Simulation summary

When a fluorine atom occupying an oxygen lattice site neighboring the hydrogen interstitial in ordered Hf$_{0.5}$Zr$_{0.5}$O$_2$ in Pc (polar orthorhombic phase, Hf and Zr in alternate (001) planes, charge +1, spin 1/2, on the O site with 1 Hf and 2 Zr at a mean 2.11 Å, about C1 symmetry, nucleus: Hf with 7 O at 2.05 to 2.24 Å, 3.4 Å from the atom with the most spin) is calculated with hybrid DFT (HSE06) (remark: hardly checked against measurements for such a metal; this charge is never the stable one; the isotropic part lacks core polarization), the isotropic hyperfine coupling constant of ¹⁷⁷Hf is 26.5 MHz and the ¹⁷⁷Hf dipolar HFC A$_{dip}$ (A∥ = A$_{iso}$ + 2A_dip) is -0.83 MHz. When a copper atom occupying a hafnium lattice site in m-hafnium dioxide (charge 0, spin 1/2, about C1 symmetry, nucleus: Hf with 7 O at 2.06 to 2.16 Å, 2.06 Å from the atom with the most spin) is calculated with PBEsol on HSE06 geometries (remark: hardly checked against measurements for such a metal; a lower, rearranged state exists; the isotropic part lacks core polarization), the isotropic hyperfine coupling constant of ¹⁷⁷Hf is -19.9 MHz and the ¹⁷⁷Hf dipolar HFC A$_{dip}$ (A∥ = A$_{iso}$ + 2A_dip) is 0.50 MHz. When a vacancy on the silicon sublattice in zircon-type hafnium orthosilicate (charge -3, spin 1/2, about Cs symmetry, nucleus: Hf with 8 O at 1.97 to 2.42 Å, 2.13 Å from the atom with the most spin) is calculated with PBEsol on HSE06 geometries (remark: this charge is never the stable one; the isotropic part lacks core polarization), the isotropic hyperfine coupling constant of ¹⁷⁷Hf is 2.63 MHz and the ¹⁷⁷Hf dipolar HFC A$_{dip}$ (A∥ = A$_{iso}$ + 2A_dip) is 1.58 MHz. We ran PBEsol on HSE06 geometries on a hafnium atom occupying an aluminum lattice site in α-aluminium oxide (charge 0, spin 1/2, about C3 symmetry, nucleus: Hf with 6 O at 2.02 to 2.17 Å, part of the defect and with the most spin) (remark: hardly checked against measurements for such a metal; the orbital term is left out, and may be large; the isotropic part lacks core polarization) and found that its isotropic hyperfine coupling constant of ¹⁷⁷Hf is 140 MHz and its ¹⁷⁷Hf dipolar HFC A$_{dip}$ (A∥ = A$_{iso}$ + 2A_dip) is 18.2 MHz.